DFT results

MnGe(BO3)2 (R-3), (10-14) surface, ending in O over O and B by r2SCAN+U => moment within spheres of topmost atoms (Mn) 4.13 μB
BaIr2O6 (P-31m), (10-10) surface, ending in half a plane of Ir over half a plane of O, half a plane of O, half a plane of Ir and BaO2 by r²SCAN => moment within spheres of topmost atoms (Ir) 0.47 μB
Ce3TiSb5 (P63/mcm), (10-10) surface, ending in Ce over Sb by r2SCAN+rVV10 => moment within spheres of topmost atoms (Ce) 0.93 μB
BaCrO7P2 (P-1), (010) surface plane, 2 O termination above Cr by r2SCAN+U => moment within spheres of topmost atoms (Cr) 3.10 μB
calcium cobalt oxide (Ca4CoO6) (R-3c), (11-20) surface plane, 2 Ca termination above 2 O by r2SCAN+U => moment within spheres of topmost atoms (Co) 1.03 μB
K2Ni(SO4)2·6H2O (P21/c), (010) surface, ending in O over H by r2SCAN+U => moment within spheres of topmost atoms (Ni) 1.73 μB
intermetallic VAu4 (I4/m), (110) surface plane, Au termination above Au and V by r²SCAN => moment within spheres of topmost atoms (V) 2.36 μB
Sr7Ru4O19 (C2/m), (100) surface, ending in 2 O over SrO by r²SCAN => moment within spheres of topmost atoms (Ru) 0.60 μB
intermetallic FeIr7 (Fm-3m), (110) surface plane, half a layer of Ir termination above FeIr3 by r²SCAN => moment within spheres of topmost atoms (Fe) 3.44 μB
NiC6N2H4Br2 (Pmc21), (010) surface, ending in H (out of HBr) over C (out of 3 C), H, H, 2 C (out of 3 C), Br (out of HBr) and CN by r2SCAN+rVV10 => moment within spheres of topmost atoms (Ni) 1.52 μB
ZnVO3 (P-1), (01-2) surface, ending in 2 O over ZnV, 2 O and VO2 by r²SCAN => moment within spheres of topmost atoms (V) 0.75 μB
cesium technetium fluoride (Cs2TcF6) (P-3m1), (0001) surface plane, Cs termination above 3 F by r²SCAN => moment within spheres of topmost atoms (Tc) 1.72 μB
intermetallic Ta4MoFe (P4/mmm), (001) surface plane, half a layer of Fe termination above Ta by r²SCAN => moment within spheres of topmost atoms (Fe) 2.49 μB
AsBiNiO5 (P-1), (001) surface plane, half a layer of BiO termination above half a layer of BiO and O by r2SCAN+U => moment within spheres of topmost atoms (Ni) 1.68 μB
Ti5Te (Cmmm), (110) surface, ending in half a plane of Te over Ti by r²SCAN => moment within spheres of topmost atoms (Ti) 1.00 μB
copper titanium oxide (Cu2Ti3O8) (C2/m), (111) surface plane, O termination above CuTiO2 by r²SCAN => moment within spheres of topmost atoms (Cu) 0.64 μB
Fe2O12S3 (R-3), (10-14) surface plane, O termination above Fe2O3 by r2SCAN+U => moment within spheres of topmost atoms (Fe) 3.78 μB
CaMn(BO3)2 (R-3), (10-11) surface, ending in O over half a plane of Ca and B by r2SCAN+U => moment within spheres of topmost atoms (Mn) 2.65 μB
C2CuF6O6S2 (P-1), (001) surface plane, 2 F termination above F by r2SCAN+rVV10 => moment within spheres of topmost atoms (Cu) 0.74 μB
Na14Mn2O9 (P-3), (10-10) surface, ending in Na over NaO by r2SCAN+U => moment within spheres of topmost atoms (Mn) 3.81 μB
CrVO4-type O4PV (Cmcm), (112) surface plane, O termination above O by r2SCAN+U => moment within spheres of topmost atoms (V) 1.52 μB
plutonium iridium silicide (PuIr2Si2) (P4/nmm), (101) surface plane, half a layer of Pu termination above IrSi by r²SCAN => moment within spheres of topmost atoms (Pu) 4.97 μB
La3MnGaS7 (P63), (11-20) surface, ending in La over LaS2 by r²SCAN => moment within spheres of topmost atoms (Mn) 4.20 μB
barium indium iridium oxide (Ba4InIr3O12) (C2/m), (20-1) surface plane, half a layer of In termination above Ba by r²SCAN => moment within spheres of topmost atoms (Ir) 0.74 μB